Within PET-OMAD-S (machine-learned potential), rhombohedral Nb3W2Mo2 [R-3m] is found to have a compression modulus of 221 GPa.
tetragonal TiZnIn2 [P4/mmm] was studied in PET-OMAD-S (machine-learned potential), where its compression modulus equals 89 GPa.
Within HSE06 hybrid DFT, hexagonal BaAgSn [P-6m2] is found to have a compression modulus of 36 GPa.
tetragonal MgY4Ga3 [P4/mmm] was studied in PET-OMat-S (machine-learned potential), where its compression modulus equals 57 GPa.
orthorhombic SnGe4Si [Imm2] was studied in DFT-LDA, where its compression modulus equals 70 GPa.
W2MoS3Se3 [Cm] was studied in PET-OMAD-S+D3(BJ) (machine-learned potential), where its compression modulus equals 77 GPa.
tetragonal Ta3Cu2 [I4/mmm] was studied in DFT (PBEsol), where its compression modulus equals 197 GPa.
Within SevenNet-l3i5 (machine-learned potential), orthorhombic Cd2ZrO4 [Pbam] is found to have a compression modulus of 100 GPa.
Within DFT (PBEsol), FrK2I2Br [Cm] is found to have a compression modulus of 12 GPa.
Within DFT (PBEsol), orthorhombic ordered Cd0.25Mg0.5Zn0.25Se0.25Te0.75 [Amm2] is found to have a compression modulus of 41 GPa.
Mg2CdZn2Se5 [R3m] was studied in PET-OMat-S (machine-learned potential), where its compression modulus equals 48 GPa.
Within rVV10, GeZr4S3Se7 [P3m1] is found to have a compression modulus of 36 GPa.
Within DFT (PBEsol), Hf3SiO8 [Immm] is found to have a compression modulus of 233 GPa.
Within rigid-ion Morse (force field), BaNi2Sn2O7 [I4/mmm] (remark: not the ground state) is found to have a compression modulus of 159 GPa.
Within PET-OMat-S (machine-learned potential), rhombohedral CdZn6S7 [R3m] is found to have a compression modulus of 66 GPa.
rhombohedral ordered Hg0.75Zn0.25S0.75Te0.25 [R3m] was studied in Stillinger-Weber (force field), where its compression modulus equals 66 GPa.
Within DFT (PBEsol), hexagonal Zr2HfN [P6_3/mmc] is found to have a compression modulus of 141 GPa.
Within DFT (PBEsol), trigonal MgZn5Te6 [P3m1] is found to have a compression modulus of 47 GPa.
Within PET-MAD-S 1.6 (machine-learned potential), cubic LiZrIrPb [F-43m] is found to have a compression modulus of 127 GPa.
La2RhCuC [P4/mmm] was studied in DFT (PBEsol), where its compression modulus equals 98 GPa.
Within PET-MAD-S 1.6 (machine-learned potential), rhombohedral NaLuTe2 [R-3m] is found to have a compression modulus of 33 GPa.
Within DFT (PBEsol), tetragonal ordered Ba0.5Sr0.5GaGe [P4mm] is found to have a compression modulus of 35 GPa.
Within AM05, tetragonal Rb2ZnH4 [I4/mmm] is found to have a compression modulus of 17 GPa.
Within vdW-DF3-opt2, CsRbH2Cl4 [I422] is found to have a compression modulus of 15 GPa.